HSE06 run on Y2CaSe2S2 (No. 10), (001) face, top layer half a plane of Ca, then Se, from the bulk band edges finished: electron affinity = 1.6 eV
r²SCAN run on β-hafnium molybdate (No. 15), (110) face, top layer O, then half a plane of Mo, O, O, 2 O and MoO, from the bulk band edges finished: electron affinity = 6.6 eV
r2SCAN+U run on Sr2MoO4 (Pbca), (010) surface, ending in O over Sr, from the bulk band edges finished: electron affinity = 1.2 eV
HSE06 run on Ge3Si13 (P1), (12-1) surface, ending in GeSi7 over Ge2Si6, from the bulk band edges finished: electron affinity = 4.2 eV